crystal & space group & system & method & remark & isotropic ¹¹⁹Sn hyperfine coupling constant A_iso [MHz] & axial component b of the tin-119 hyperfine tensor (A∥ = A_iso + 2b) [MHz] \\
\hline
rutile tin dioxide & P42/mnm, #136 & N_O-Zn_Sn, charge +2, spin 1/2, about C1 symmetry, nucleus: Sn with 6 O at 2.03 to 2.21 Å, 3.06 Å from the atom with the most spin & HSE06 & the isotropic part lacks core polarization & -237 & -12.8 \\